First-principles data

| crystal | space group | system | functional | remark | result |
|---|---|---|---|---|---|
| trigonal Pt7Pd2(0001) surface | #162 | 20.3 Å film | MS-PBEl | - | workfunction 5.7 eV |
| Sr2Cu4ZnSi3 | P-4m2 | neutral Sr interstitial, 30-atom cell | PBEsol | - | electronic density of states near the Fermi level (within about 0.4 eV) 0.387 states/eV per atom |
| tetragonal Na2BaSiSe4 | #121 | - | r2SCAN | - | volume 28 Å³ per atom |
| KOsF6 | R-3 | (11-20) surface, 11.3 Å film | optB86b-vdW | - | total magnetic moment per atom 0.4 μ_B/atom |
| monoclinic FrRbK2Br2Cl2 | #10 | - | PET-MAD-S 1.6 (machine-learned potential) | - | compression modulus 14 GPa |
| 15R-SiC | #160 | Bi_Si (site 3 of 5), 1 in 20 | PET-OMAD-S+D3(BJ) (machine-learned potential) | - | ΔE_sub 5.4 eV |
| CaHfO3 | R-3 | (11-20) surface, 5.5 Å film | HSE06 | - | electron affinity 1.8 eV |
| rhombohedral SrMg4AgZn2 | #166 | Zn_i⁰, 32-atom cell, from the pure elements | SOGGA | doubtful: it includes the strain energy of another functional's geometry | formation energy E_f -0.5 eV |
| ε1-Cu3Ge(001) surface | - | 13.5 Å film | SevenNet-0 (machine-learned potential) | - | specific surface energy 0.8 J m⁻² |
| monoclinic BaSrLaTaO6 | #8 | - | MACE-MPA-0+D3(BJ) (machine-learned potential) | doubtful: the cell and its end members may not have kept one structure | ΔH_mix relative to Ba2LaTaO6 (C2/m) and Sr2LaTaO6 (C2/m) 6.386 meV/atom |
| trigonal CdZn7S5Se3 | #156 | N_S (site 2 of 5), 1 in 15 | r2SCAN | - | a 3.879 Å; length of lattice vector c 25.72 Å; doped-site bond distance d_avg, averaged over the 4 nearest neighbours 2.027 Å; lattice volume change on a per-atom basis -2.197 % |
| cubic Ti2C | #227 | Ge_Ti, 1 in 32 | HSE06 | - | electronic density of states near the Fermi level (within about 0.4 eV) 0.355 states/eV per atom |
| FePd2Cu | I4/mmm | (100) surface, 7.8 Å film | EAM (force field) | - | specific surface energy 1.7 J m⁻² |
| monoclinic Mo5Si3 | #15 | Mg_Mo (15-fold site), 1 in 20 | PBEsol | - | ΔE_sub 1.1 eV |
| orthorhombic V5Si(100) surface | #65 | 6.1 Å film | MVS | - | workfunction 5.0 eV |
| YMn2Ga4 | I4/mmm | (101) surface, 4.0 Å film | r2SCAN+rVV10 | - | workfunction 4.6 eV |
| YRh4Ge2 | P42/mnm | - | HSE06 | - | calculated energy gap 0.0 eV |
| tetragonal SrCu2B2O6 | #140 | F_i⁰, 44-atom cell | r2SCAN+D3(BJ)-ATM | not the ground state; doubtful: the moment doesn't fit the electron count, so bands are partly filled on this k-mesh | net spin magnetization integrated over the cell 7.488 Bohr magnetons; largest on-site spin moment 0.799 Bohr magnetons |
| alpha-PbCl2-type MnF2(001) surface | - | 6.9 Å film | vdW-DF2 | not the ground state | largest on-site spin moment 4.556 Bohr magnetons |
| orthorhombic Pb8Sn2SeS5Te4 | #38 | - | MACE-MPA-0 (machine-learned potential) | doubtful: the cell and its end members may not have kept one structure | ΔH_mix relative to Pb4SnSe3Te2 (I4mm) and Pb4SnS3Te2 (I4mm) 1.808 meV/atom |
| monoclinic Rb4Au2O | #12 | - | r2SCAN | - | effective mass of electrons 0.63 mₑ |
| tetragonal ZrO2 | #137 | Gd_Zr, 1 in 8 | PBEsol | - | ΔE_sub 2.4 eV |
| orthorhombic TaNbAu4 | #65 | - | r2SCAN+SOC | - | electronic density of states near the Fermi level (within about 0.4 eV) 0.309 states/eV per atom; ΔH_mix relative to NbAu2 (P6/mmm) and TaAu2 (P6/mmm) -3.211 meV/atom |
| rhombohedral NiSnO3 | #161 | Fe_Ni, 1 in 8 | PBEsol+U | doubtful: the moment doesn't fit the electron count, so bands are partly filled on this k-mesh | net spin magnetization integrated over the cell 2.518 Bohr magnetons; largest on-site spin moment 3.979 Bohr magnetons |
| tetragonal BaCrO4(110) surface | #141 | 11.1 Å film | SCAN+rVV10 | doubtful: it includes the strain energy of another functional's geometry | specific surface energy 0.5 J m⁻² |
| monoclinic NiWO4 | #13 | Pd_Ni, 25% Pd | r2SCAN | not the ground state | net spin magnetization integrated over the cell 4 Bohr magnetons; largest on-site spin moment 1.679 Bohr magnetons |
| cubic Mn2CoGe | #216 | Ta_Co, 1 in 8 | r2SCAN+rVV10 | - | electronic density of states near the Fermi level (within about 0.4 eV) 0.421 states/eV per atom; spin polarisation near the Fermi level 2.58 %; net spin magnetization integrated over the cell 61.92 Bohr magnetons; largest on-site spin moment 3.705 Bohr magnetons |
| triclinic SnSi5 | #1 | v_Si⁰ (site 1 of 10), 36-atom cell, Sn-rich | HSE06 | doubtful: it includes the strain energy of another functional's geometry | formation energy E_f 3.0 eV |
| orthorhombic Hf5Ga | #65 | Pb_Ga, 1 in 6 | r2SCAN | - | electronic density of states near the Fermi level (within about 0.4 eV) 0.952 states/eV per atom |
| triclinic InGa3AlP5 | #1 | Al_Ga⁰ (site 2 of 3), 40-atom cell, from the pure elements | r2SCAN+SOC | doubtful: it includes the strain energy of another functional's geometry | formation energy E_f -0.4 eV |
| tetragonal BaPdN | #131 | C_N, 1 in 8 | r2SCAN-L | - | electronic density of states near the Fermi level (within about 0.4 eV) 0.430 states/eV per atom |
| Zr3CoBi | P21/m | (001) surface, 13.9 Å film | r2SCAN | - | specific surface energy 1.2 J m⁻² |